First-principles data

crystal, space group, case, theory, remark, result, observed
L12 Fe3Ga, Pm-3m, "Pb substituting for Fe, 1 in 24", HSE, "doubtful: the cells may differ in a second way, such as a distortion that only some of them made, so their differences needn't come from the stated change", density of states within about 0.4 eV of the Fermi energy 0.321 states/eV per atom; spin polarization near the Fermi level -30.12 %; total spin magnetic moment of the cell 66.65 μ_B; maximum local spin moment 3.175 μ_B, -
cubic WAl12, "Im-3, No. 204", "Si incorporated on the Al sublattice, 1 in every 24 substituted", r²SCAN, -, density of states within about 0.4 eV of the Fermi energy 0.293 states/eV per atom, -
TaWCN, P-6m2, "neutral W vacancy (next to 6 C), 32-atom cell", HSE, -, density of states within about 0.4 eV of the Fermi energy 0.163 states/eV per atom, -
gray antimony (Sb), -, -, DFT-LDA, doubtful, density of states within about 0.4 eV of the Fermi energy 0.177 states/eV per atom, -
Zr3NbSi4C8, Pm, -, HISS, -, density of states within about 0.4 eV of the Fermi energy 0.171 states/eV per atom, -
tetragonal Ta4NiAl, "P4/mcc, No. 124", "neutral missing Ta atom, supercell size: 24 atoms", rev-vdW-DF2, "doubtful: the average over energy may be far from the value at the Fermi level itself, and can even change the other way", density of states within about 0.4 eV of the Fermi energy 0.824 states/eV per atom, -
orthorhombic Zr3NbTa2Au4, "Amm2, No. 38", -, r²SCAN, -, density of states within about 0.4 eV of the Fermi energy 0.778 states/eV per atom; mixing energy relative to Nb2TaAu2 and Zr2TaAu2 in the I4/mmm structure -1.556 meV/atom, -
orthorhombic Fe3PdNi4, "Pmma, No. 51", "neutral missing Fe atom (site 2 of 3), supercell size: 32 atoms", WC, -, density of states within about 0.4 eV of the Fermi energy 0.892 states/eV per atom; spin polarization near the Fermi level -54.51 %; total spin magnetic moment of the cell 42.07 μ_B; maximum local spin moment 2.945 μ_B, -
cubic Ti6Co7Al16, "Fm-3m, No. 225", "Zn incorporated on the Co sublattice (site 1 of 2), 1 in every 7 substituted", GGA-PBEsol, -, density of states within about 0.4 eV of the Fermi energy 0.567 states/eV per atom, -
orthorhombic ordered Ta0.5Nb0.5W3, "Cmmm, No. 65", -, vdW-DF3-opt2, -, density of states within about 0.4 eV of the Fermi energy 0.429 states/eV per atom, -
YRu6As4, P-6m2, "Ge substituting for As (9-fold site), 1 in 12", vdW-DF3-opt1, -, density of states within about 0.4 eV of the Fermi energy 0.617 states/eV per atom, -
tetragonal Ir2Ni3Cu3Al8, "P4mm, No. 99", "Ag incorporated on the Cu sublattice (next to 8 Al, 1 Cu and 5 Ir), 1 in every 6 substituted", r²SCAN, -, density of states within about 0.4 eV of the Fermi energy 0.331 states/eV per atom, -
tetragonal Ti3Ru2, "P4/mmm, No. 123", "neutral Ti on the Ru site (site 2 of 2), supercell size: 40 atoms", HSE, -, density of states within about 0.4 eV of the Fermi energy 0.463 states/eV per atom, -
AuCu3-type UPb3, Pm-3m, "Cd substituting for Pb, 1 in 24", r²SCAN, "not the ground state; doubtful: the cells may be in different spin or electronic states, so their differences needn't come from the stated change", density of states within about 0.4 eV of the Fermi energy 0.846 states/eV per atom; spin polarization near the Fermi level 38.14 %; total spin magnetic moment of the cell 22.4 μ_B; maximum local spin moment 2.647 μ_B, -
triclinic GeSiC, "P1, No. 1", "neutral Si on the Ge site (site 1 of 4), supercell size: 48 atoms", r²SCAN+rVV10+SOC, -, density of states within about 0.4 eV of the Fermi energy 0.134 states/eV per atom, -
monoclinic Ca4Cu, "Cc, No. 9", "Ag incorporated on the Cu sublattice, 1 in every 6 substituted", r²SCAN+rVV10, -, density of states within about 0.4 eV of the Fermi energy 0.868 states/eV per atom, -
trigonal WSi2C3, "P3m1, No. 156", "P incorporated on the C sublattice (next to 4 Si), 1 in every 12 substituted", HSE, -, density of states within about 0.4 eV of the Fermi energy 0.235 states/eV per atom, -
orthorhombic Y4Zn3Al, "Pmmm, No. 47", -, SG4, -, density of states within about 0.4 eV of the Fermi energy 0.790 states/eV per atom, -
trigonal Ti2Pt3S5Se5, "P3m1, No. 156", -, r²SCAN, -, density of states within about 0.4 eV of the Fermi energy 0.230 states/eV per atom, -
tetragonal Y4CS3, "I4/mmm, No. 139", "N incorporated on the S sublattice (site 1 of 2), 1 in every 12 substituted", mBEEF, -, density of states within about 0.4 eV of the Fermi energy 0.260 states/eV per atom, -
tetragonal ScCoFeSi2, "I-4m2, No. 119", "Mn incorporated on the Fe sublattice, 1 in every 5 substituted", GGA-PBEsol, -, density of states within about 0.4 eV of the Fermi energy 0.654 states/eV per atom; spin polarization near the Fermi level -7.41 %; total spin magnetic moment of the cell 1.801 μ_B; maximum local spin moment 1.772 μ_B, -
monoclinic LaAg2O4, "C2/c, No. 15", "neutral missing O atom, supercell size: 28 atoms", HSE, "doubtful: the run may have ended in a false, metastable or unconverged electronic or spin state", density of states within about 0.4 eV of the Fermi energy 0.199 states/eV per atom, -
L12 FePd3, "Pm-3m, No. 221", -, revTPSS, -, density of states within about 0.4 eV of the Fermi energy 0.929 states/eV per atom; spin polarization near the Fermi level -46.29 %; maximum local spin moment 3.305 μ_B, "ordered moment 3.1 μB (Cu3Au type, for Fe, atomically ordered, neutron diffraction)"
Mg7YZn5, Cm, "neutral Zn-on-Mg antisite (next to 7 Mg, 1 Y and 6 Zn), 26-atom cell", rev-vdW-DF2, -, density of states within about 0.4 eV of the Fermi energy 0.317 states/eV per atom, -